Calculated properties

two-step thermal ALD of NiSi (Ni(Me-amd)2 pulse, then SiH₃Cl pulse) on Ni/Si-terminated NiSi(010) in the b < a < c axis setting, doses: 10 Pa for 2 s then 100 Pa for 10 s, with 5 s purges, Me-amd: N,N'-dimethylacetamidinate by a mean-field microkinetic model on rev-vdW-DF2 (worse than guessing on published processes) (remark: this model missed its lab check; growth from the precursor alone may be false; the precursor already loosens a ligand as it lands; the model has no sink for the precursor's carbon, so any that stays limits growth; some by-products' volatility is assumed; saturation is unsure, as dense layers rebuild the surface; by-products leave only because the model's crowding weakens their binding; unlimited, CVD-like growth from an endless supply of gas, off the film's composition, with solid C favoured) → net Ni growth per cycle (300 °C) 230 atoms/nm², net Si growth per cycle (300 °C) 460 atoms/nm², net Ni growth per cycle (400 °C) 7700 atoms/nm², net Si growth per cycle (400 °C) 15000 atoms/nm²
thermal Ni ALD on Ni(111) with CpNi(allyl) dosed first, HI second and H₂ third, doses: 10 Pa for 2 s then 100 Pa for 10 s then 100 Pa for 10 s, with 5 s purges by a mean-field microkinetic model on optB88-vdW//rev-vdW-DF2 (worse than guessing on published processes) (remark: this model missed its lab check; the model has no sink for the precursor's carbon, so any that stays limits growth; self-limited growth) → net Ni growth per cycle (300 °C) 1.4 atoms/nm²